Simulation summary

Formula, Space group, System, Theory, Remark, ΔE_rxn per atom removed (overall reaction) [eV]
LaCl₃(10-10) facet, -, "reaction La* + 3 Cl* + NH3(g) → La vacancy + LaCl2(NH2)(g) + HCl(g) at a top La atom (originally bonded to 8 Cl), 1.96 nm² cell", RPBE//r2SCAN+rVV10, r2SCAN+rVV10 missed its lab check on which materials etch, 3.52
"α-AlF₃(01-12), six-coordinated site", -, "reaction Al* + 3 F* + 3 SiH4(g) → Al vacancy + AlH3(g) + 3 SiH3F(g) at a top Al atom (originally bonded to 6 F), 1.92 nm² cell", HSE06-D3(BJ)//r2SCAN+rVV10, r2SCAN+rVV10 missed its lab check on which materials etch, 7.12
fivefold site of GaF₃(01-12), -, "reaction Ga* + 3 F* + CH3CN(g) → Ga vacancy + GaF3(CH3CN)(g) at a top Ga atom (originally bonded to 5 F), 2.01 nm² cell", RPBE//r2SCAN+rVV10, not checked against measurements, 1.41
amorphous form of ZrF₄, -, "reaction Zr* + 4 F* + 4 SiI4(g) → Zr vacancy + ZrI4(g) + 4 SiFI3(g) at a top Zr atom (originally bonded to 6 F), 1.39 nm² cell", r2SCAN+rVV10, this method missed its lab check on which materials etch; one site of one small amorphous model, 1.83
bulk crystalline MnCl₂, R-3m, etch reaction MnCl2(s) + 2 NH3(g) → Mn(NH2)2(g) + 2 HCl(g), RPBE//r2SCAN+rVV10, only r2SCAN+rVV10 has a lab check's verdict, 3.45
"F-covered monoclinic HfO₂(-111), 18.3 F atoms/nm²", -, "reaction Hf* + 4 F* + C2H6(g) → Hf vacancy + HfF3(C2H5)(g) + HF(g) at a top Hf atom (originally bonded to 6 F; already out on the surface, 6.3 Å from its lattice site), in a rebuilt form of the surface, 1.31 nm² cell", ωB97M-V//r2SCAN+rVV10, "r2SCAN+rVV10 missed its lab check on which materials etch; the surface has many rebuilt forms, and lower ones may exist; the surface is metastable, as it has a lower form", 4.89